Simulation summary

## monoclinic Pt$_3$S$_2$Se$_4$(0 1 0) surface [C2/m, #12], 5.6 Å thin film
GGA-PBE results
remark: doubtful: it includes the strain energy of another functional's geometry
surface formation energy: 0.89 J/m2

## wurtzite gallium antimonide(11$\bar{2}$0) surface, 4.3 Å thin film
GGA-PBEsol results
surface formation energy: 0.45 J/m2

## monoclinic PtPdSe$_4$(0 1 0) surface [P2$_1$/c, #14], 8.9 Å thin film
GGA-PBE results
remark: doubtful: it includes the strain energy of another functional's geometry
surface formation energy: 0.55 J/m2

## orthorhombic PdNi(1 0 0) surface [Pmmn, #59], 6.7 Å thin film
GGA-PBE results
surface formation energy: 1.76 J/m2